| compound | method | remark | activation enthalpy at 298 K (one step, from separated reactants) [kJ/mol] |
|---|---|---|---|
| gas-phase reaction In(NEtMe)3 + NH3 → In(NH2)(NEtMe)2 + HNEtMe | r²SCAN-D4//PBE0-D3(BJ) | not checked against measurements; the saddle lies below the separated products; the reactants first form a complex; the barrier from the reactants' complex may be much higher | -42.9 |